Calculated properties

## CdBr3 (C2)
PBEsol results
hole effective mass (harmonic mean over directions): 1.930 m_0

## CdHg2ZnS4 (P1)
optB88-vdW results
hole effective mass (harmonic mean over directions): 0.152 m_0

## BaReF6 (R-3m)
HSE06 results
remark: doubtful
hole effective mass (harmonic mean over directions): 8.173 m_0
largest local magnetic moment (spin contribution): 1.798 Bohr magnetons

## AgBC4N4 (P-43m), at a pressure of 1.5 GPa
HSE06 results
remark: doubtful
hole effective mass (harmonic mean over directions): 4.473 m_0

## BeSe (P63/mmc), at 2 GPa
HLE16 results
hole effective mass (harmonic mean over directions): 0.416 m_0

## Hf3Fe4Sn (R-3m)
rVV10 results
remark: doubtful: the gap is so narrow that the bands may be inverted
hole effective mass (harmonic mean over directions): 0.243 m_0

## PbZrO3 (Amm2)
PBEsol results
hole effective mass (harmonic mean over directions): 0.577 m_0

## Mg6GeO8 (Fm-3m)
HSE06 results
remark: doubtful
hole effective mass (harmonic mean over directions): 1.201 m_0